{"compound": "clean (111) surface of rhodium", "system": "surface Rh atom (bonded to 9 Rh, and to O of the adsorbate; 0.1 Å above the adsorbate-free surface's top heavy atom; one of 2 alike) beside intact adsorbed RuO4, coverage 1.01 per nm²", "method": "PBEsol ΔSCF on r²SCAN+rVV10 geometries", "remark": "its lab check passed, but had no case like this; partly dissociated, with a bond stretched by over 18%; at best metastable, as a reacted form is lower", "Rh 3d5/2 binding energy (referenced to the Fermi level, calibrated to one measured line) [eV]": 307.18, "Rh 3d5/2 BE shift from the substrate signal [eV]": -0.04}